Calculated properties

## amorphous SiO₂ with a surface Si-CH₃ density of 4.1 nm⁻², C atom (in C5H2F6O2; bonded to 2 C and O) of reacted hexafluoroacetylacetone (enol) (turned into C6H5F6O2 (with CH3 from the slab, on Si)), surface concentration Γ = 0.69 nm⁻²
PBEsol ΔSCF on r²SCAN+rVV10 geometries results
remark: its lab check passed, but had no case like this; one small patch, and a learned potential made the glass; other products may be lower
C 1s XPS peak position on a binding-energy scale zeroed at the adsorbate-free surface's vacuum level and calibrated with one measured line: 291.96 eV